First-principles data

optB88-vdW//rev-vdW-DF2 run on H atom transfer from adsorbed CH3CHNCH3 to the Al-terminated Ni2Al3(10-11) surface, leaving CH3CNCH3* (remark: not checked against measurements) finished: energy of reaction with all species adsorbed separately = -0.02 eV
RPBE//rev-vdW-DF2 run on the reaction TaCp2(NH)* + H* → TaCp(NH)* + CpH* on N-terminated ε-TaN(10-11) (remark: this method puts whole depositions too far uphill) finished: energy of reaction with all species adsorbed separately = -0.28 eV
rev-vdW-DF2 run on the reaction CH2NH* → CH2N* + H* on Al-terminated NiAl(100) (remark: not checked against measurements) finished: energy of reaction with all species adsorbed separately = 0.37 eV
r2SCAN on r2SCAN+rVV10 geometries run on H-free amorphous silicon oxycarbide with 9 at.% C (Si42C10O64 model), reaction Si-C + CH3OH → Si-OCH3 + H-C of one molecule with one Si-C bond, scissile bond 2.05 Å, one site picked for a low-lying TS, Si reaction center bound to 2 O and 2 C, departing C bound to 4 Si at 100°, 101° and 113° from the scissile bond (remark: the same calculation in r2SCAN+rVV10 missed its lab check on reaction energies; the glass is a bond-switching model) finished: energy change on reaction, starting from the free gas and the gas-free glass (negative when favoured) = -0.60 eV
optB88-vdW//rev-vdW-DF2 run on AlH3* + CuCl* -> AlH3Cl* + Cu* on Al/Cu-terminated η2 CuAl (001) (lattice parameters b < c < a) (remark: this method puts whole depositions too far uphill) finished: energy of reaction with all species adsorbed separately = 0.02 eV
RPBE//rev-vdW-DF2 run on HfSi(210) surface reaction SiCl2N(CH3)2* → SiClN(CH3)2* + Cl* (Si-terminated slab, cell edges b < c < a) (remark: not checked against measurements) finished: energy of reaction with all species adsorbed separately = -0.56 eV
HSE06-D3(BJ)//r2SCAN+rVV10 run on α-AlF3(01-12) plus one AlF3 unit, ligand transfer F* + Hhfac → hfac* + HF, which hands hfac to the added Al atom (originally bonded to 5 F), 1.92 nm² surface cell (remark: not checked against measurements; the product has a lower form) finished: E_rxn, isolated reactants to isolated products = 0.75 eV, desorption energy of the product molecule = 0.24 eV
RPBE//rev-vdW-DF2 run on ALD surface step N2H4* + O* → NH2NH* + OH* on Ru(0001) with 5.9 nm⁻² of preadsorbed O, surface cell area 1.02 nm² (remark: not checked against measurements) finished: energy of reaction with all species adsorbed separately = 0.00 eV
HSE06-D3(BJ)//r2SCAN+rVV10 with a ωB97M-V cluster correction run on otherwise H-covered Ge(001)-2×1, reaction Si3H8(g) → Si2H5* + SiH3* (dissociative adsorption; Si2H5 goes to the Ge atom and SiH3 to the Sn atom) at the two atoms of one dimer (bare Ge and bare Sn), 2.56 nm² cell (remark: not checked against measurements; one fragment hasn't reached its own site; other bonds change too) finished: reaction energy with the separated reactants as the zero of energy, to the product = -0.77 eV
rev-vdW-DF2 run on Al(CH3CH(CH2)CH3)2* + RuF5* → Al(CH3CH(CH2)CH3)2F* + RuF4* on the Al-terminated RuAl(100) surface (remark: this method puts whole depositions too far uphill) finished: energy of reaction with all species adsorbed separately = -2.59 eV
r2SCAN+rVV10 run on fivefold site of GaF3(01-12), ligand transfer F* + SOCl2 → Cl* + SOFCl, which hands Cl to a top Ga atom (originally bonded to 5 F), 2.01 nm² surface cell (remark: not checked against measurements; the ligand ends on another atom) finished: E_rxn, isolated reactants to isolated products = -0.26 eV, desorption energy of the product molecule = 0.54 eV
rev-vdW-DF2 run on Br atom transfer from adsorbed SiBrCH3 to the Si-terminated Mo5Si3(110) surface, leaving SiCH3* (remark: not checked against measurements) finished: energy of reaction with all species adsorbed separately = -0.51 eV
r2SCAN+rVV10 run on hydroxylated rutile SnO2(110), with 4.7 terminal OH and 4.7 bridging OH per nm², reaction O-H* + Sn(OMe)4 → O-Sn(OMe)3* + MeOH (first ligand exchange), 1.29 nm² cell (remark: not checked against measurements; sensitive to the slab's thickness) finished: E_rxn at the most stable site found (separated products vs. separated reactants) = -1.21 eV
PBE0-D3(BJ) on r2SCAN+rVV10 geometries run on a-HfSiO4, reaction Si-O + CH3OH → Si-OCH3 + H-O of one molecule with one Si-O bond, lowest value found among bonds of this type (remark: the same calculation in r2SCAN+rVV10 missed its lab check on reaction energies; a learned potential made the glass; the search is unsure in glasses with a metal) finished: energy change on reaction, starting from the free gas and the gas-free glass (negative when favoured) = -0.93 eV
r2SCAN on r2SCAN+rVV10 geometries run on a-Si4O5N2, reaction Si-O + HCl → Si-Cl + H-O of one molecule with one Si-O bond, attack on Si bonded to 3 O and 1 N, cleaving one 1.63 Å bond to O that bridges 2 Si at 131°, site chosen for low TS energy (remark: the same calculation in r2SCAN+rVV10 missed its lab check on reaction energies; a learned potential made the glass; the attacked bond doesn't fully break) finished: energy change on reaction, starting from the free gas and the gas-free glass (negative when favoured) = 0.70 eV
PBE0-D3(BJ) on r2SCAN+rVV10 geometries run on P-doped amorphous SiO2 (PSG) with eight Si atoms for every P atom (simulation cell Si32P4O74), reaction P=O + H2 → P(H)-OH of one molecule with one P=O bond, one typical site, bond length 1.45 Å, first shell of attacked P: O at 1.45, 1.57, 1.58, 1.58 Å, first shell of double-bonded O: 1 P (remark: the same calculation in r2SCAN+rVV10 missed its lab check on reaction energies; the glass is a bond-switching model) finished: energy change on reaction, starting from the free gas and the gas-free glass (negative when favoured) = 0.47 eV
RPBE//r2SCAN+rVV10 run on GaP (110) surface, no adsorbates, etch step *GaF + HF(g) → *GaF-F + H (on 1 P) (HF splitting its H-F bond; once the site has reacted with 1 HF), 1.25 nm² surface cell (remark: not checked against measurements; other bonds change too; the product isn't quite the equation's) finished: reaction energy with the separated reactants as the zero of energy = -0.56 eV
RPBE//r2SCAN+rVV10 run on uncovered Ta(110) surface, reaction F* + SiF3* → SiF4 (ligand's removal by a reducing agent's fragment; following SiF4 → SiF3* + F*; the grafted Si is bonded to three Ta of the surface), 1.23 nm² surface cell (remark: not checked against measurements; other bonds change too) finished: net reaction energy to the desorbed, separated products = 0.99 eV, reaction energy to the adsorbed products, before desorption = 0.10 eV, desorption energy E_des (gaseous product) = 0.89 eV
rev-vdW-DF2//r2SCAN+rVV10 run on otherwise unpassivated Ge(001)-(2×1), reaction GaCl2* → GaCl* + Cl* (decomposition of an adsorbed fragment; the group's Cl moves to a surface Ge atom that is two bonds from its site, and its Ga atom bonds to a surface Ge atom that is two bonds from its site) at the two atoms of one dimer (Ge-GaCl2 and Ge-Cl), 2.56 nm² surface cell (remark: not checked against measurements) finished: reaction energy into the product at the optimal site identified = -0.15 eV
r2SCAN+rVV10 run on GaAs(110) terminated by one OH per top Ga and one H per top As, etch step *Ga + *AsH + HF(g) + NH3(g) → *Ga-F + *AsH-H + NH3(g) (HF splitting its H-F bond over Ga and AsH, with NH3 as the proton's relay), 1.35 nm² surface cell (remark: not checked against measurements; an adsorbed atom ends beneath the surface; the surface is metastable, as it has a lower form) finished: reaction energy ΔE = E(separated products) − E(separated reactants), best site found = -0.24 eV
RPBE//rev-vdW-DF2 run on reaction cyclo[CH2CH2CH2CH2CH]* → cyclo[CH2CH2CH2CHCH]* + H* on Mo/N-terminated β-Mo2N(001) (remark: not checked against measurements) finished: energy of reaction with all species adsorbed separately = -0.10 eV
r2SCAN+rVV10//rev-vdW-DF2 run on the reaction MoH2Cp2* + H* → MoH2(Cp)* + CpH* on Mo(111) (remark: this method puts whole depositions too far uphill; an adsorbate's ring lies on the surface, and has nearly left its metal) finished: energy of reaction with all species adsorbed separately = 0.19 eV
RPBE//rev-vdW-DF2 run on the reaction PtF6* + Al* → PtF5* + AlF* on Pt(111) (remark: this method puts whole depositions too far uphill) finished: energy of reaction with all species adsorbed separately = -3.02 eV
RPBE//r2SCAN+rVV10 run on chlorinated (-111) facet of m-HfO2 carrying 9.2 Cl per square nanometre, ligand transfer Cl* + HI → I* + HCl, which hands I to a top Hf atom (originally bonded to 4 O and 3 Cl), 1.31 nm² surface cell (remark: not checked against measurements; a far lower form of the product probably exists; includes the strain of a crowded layer) finished: reaction energy before product desorption, relative to the separated reactants = 1.46 eV